First-principles data

When tetragonal intermetallic Zr₂Ag₃ (P4/nmm) (+2% biaxial strain in (100), no Poisson relaxation) is calculated with PET-MAD-S 1.6 (machine-learned potential), the total energy per atom referenced to zero strain is 10.39 meV per atom and the mean in-plane normal stress in the tension-positive convention is 4.012 GPa.